DFT results

ordered InTe0.25Se0.375S0.375 (#156) by HSE06@PBE → calculated band gap Eg 0.82 eV